DFT results

The S 2p3/2 XPS peak of PtSnS [Pca2₁] was studied in HSE, where its core-level binding energy referenced to the VBM equals 161.07 eV.
Within r²SCAN, the Y 3d XPS peak of Y₅Mo₂O₁₂ [C2/m] (reference: yttrium, in space group 194) is found to have a core-level binding energy referenced to the VBM of 156.94 eV, a XPS binding energy shift of 1.14 eV, an initial-state contribution to the core-level shift of -1.13 eV and a final-state contribution to the core-level shift of 2.28 eV.
Within r²SCAN, the Mg 2p core level of Mg3Nb6O11 [P-3m1] (reference: magnesium, in space group 194) is found to have a core-level binding energy referenced to the VBM of 50.37 eV, a XPS binding energy shift of 0.87 eV, an initial-state contribution to the core-level shift of -0.93 eV and a final-state contribution to the core-level shift of 1.80 eV.
The O 1s XPS peak of VMoO₅ [P4/n] was studied in HSE, where its core-level binding energy referenced to the VBM equals 527.87 eV.
Within r²SCAN, the P 2p XPS peak of wurtzite BP [P6₃mc] (reference: CoP, in space group 62) is found to have a core-level binding energy referenced to the VBM of 129.50 eV, a XPS binding energy shift of 0.00 eV, an initial-state contribution to the core-level shift of -0.96 eV and a final-state contribution to the core-level shift of 0.96 eV.
Within r²SCAN, the Pb 4f XPS peak of red lead (Pb₃O₄) (reference: lead, in space group 225) is found to have a core-level binding energy referenced to the VBM of 136.32 eV, a XPS binding energy shift of -0.58 eV, an initial-state contribution to the core-level shift of -1.99 eV and a final-state contribution to the core-level shift of 1.41 eV.
Within r2SCAN+U, the O 1s XPS peak of Mg₃NiO₄ [Pm-3m] is found to have a core-level binding energy referenced to the VBM of 528.42 eV.
The O 1s XPS peak of alpha-BeO (reference: IrO2, in space group 136) was studied in r²SCAN, where its core-level binding energy referenced to the VBM equals 528.83 eV, its XPS binding energy shift equals -1.17 eV, its initial-state contribution to the core-level shift equals -4.17 eV and its final-state contribution to the core-level shift equals 3.00 eV.
The Pb 4f XPS peak of ordered PbZr₀.₅Ti₀.₅O₃ [I4mm] (reference: lead, in space group 225) was studied in r²SCAN, where its core-level binding energy referenced to the VBM equals 136.72 eV, its XPS binding energy shift equals -0.18 eV, its initial-state contribution to the core-level shift equals -1.70 eV and its final-state contribution to the core-level shift equals 1.52 eV.
Within r²SCAN, the Ga 2p XPS peak of rhombohedral perovskite LaGaO₃ (reference: gallium, in space group 64) is found to have a core-level binding energy referenced to the VBM of 1115.01 eV, a XPS binding energy shift of -1.39 eV, an initial-state contribution to the core-level shift of -3.38 eV and a final-state contribution to the core-level shift of 1.99 eV.
The Sr 3d XPS peak of strontium hexaaluminate (SrAl₁₂O₁₉) (reference: strontium, in space group 225) was studied in r²SCAN, where its core-level binding energy referenced to the VBM equals 131.26 eV, its XPS binding energy shift equals -2.94 eV, its initial-state contribution to the core-level shift equals -4.87 eV and its final-state contribution to the core-level shift equals 1.93 eV.
The S 2p3/2 XPS peak of Cu₂CdSiSe₂S₂ [C2] was studied in HSE, where its core-level binding energy referenced to the VBM equals 161.48 eV.